Simulation summary

rhombohedral Li3NbS3Te (space group No. 160), ε_biax = -2% in the (0001) plane / DFT-r2SCAN / out-of-plane strain ε⊥ for the (0001) orientation: 2.138 %
trigonal CaCo2O6 (space group No. 162), under uniaxial strain of +2.25% in the [11-20] direction / DFT-PBEsol / magnetization M: 0.44 μB per atom
cubic Mn2CoGa (space group No. 216), ε_biax = +1.2% in the (001) plane / DFT-HSE06 / lowest Γ-point phonon frequency excluding acoustic modes (imaginary reported as negative): 140.9 cm⁻¹
tetragonal KSe8 (space group No. 139) / DFT (LDA) / mean atomic volume: 30.9 Å³/atom
trigonal BGa3P3Sb (space group No. 156) / DFT-r2SCAN / mean atomic volume: 19.9 Å³/atom
tetragonal In2SbTe (space group No. 123) / PET-OMAD-S (machine-learned potential) / GH: 21.46 GPa / Hill-averaged Young's modulus: 56.17 GPa / elastic stiffness c11: 72.67 GPa / elastic stiffness c12: 52.36 GPa / elastic stiffness c13: 21.05 GPa / elastic stiffness c33: 106.6 GPa
trigonal InSiTe3 (space group No. 162), ε_biax = +0.8% in the (0001) plane / HSE06+D3 / out-of-plane strain ε⊥ for the (0001) orientation: -0.659 %
orthorhombic RbCsGaF5 (space group No. 47) / PET-MAD-S 1.6 (machine-learned potential) / lowest Γ-point phonon frequency excluding acoustic modes (imaginary reported as negative): 60.93 cm⁻¹
Ta2W3Nb2 (space group R-3m) / DFT-PBEsol / bulk modulus B0: 247 GPa
tetragonal BaCaSb (space group No. 129) / PET-OMat-S (machine-learned potential) / bulk modulus B0: 28 GPa
orthorhombic SnPtS4 (space group No. 74) / evGW0@r2SCAN / calculated electronic band gap: 1.84 eV
tetragonal Ir2AuZn3 (space group No. 123) / optB88-vdW / DOS within ~0.2 eV of EF: 0.269 states/eV per atom
orthorhombic Ga3BP3Bi (space group No. 38) / PET-OMat-S (machine-learned potential) (remark: without LO-TO splitting) / ω_max(Γ): 617 cm⁻¹
tetragonal Cu2PtIn (space group No. 139) / SG4 / DOS within ~0.2 eV of EF: 0.344 states/eV per atom / mean magnitude of the group velocity on the Fermi surface: 9.966 10⁵ m/s
FeCo4Mn (space group P6/mmm), -1.2% uniaxial strain along [0001] / OFR2 (remark: doubtful) / DOS within ~0.2 eV of EF: 0.920 states/eV per atom / near-EF spin polarization: -40.57 % / largest local spin magnetic moment μ_spin: 3.149 μB
tetragonal CaAgPtGe2 (space group No. 119) / DFT-PBEsol / DOS within ~0.2 eV of EF: 0.448 states/eV per atom / GH: 28.40 GPa / Hill-averaged Young's modulus: 77.40 GPa / elastic stiffness c11: 140.8 GPa / elastic stiffness c12: 48.76 GPa / elastic stiffness c13: 81.51 GPa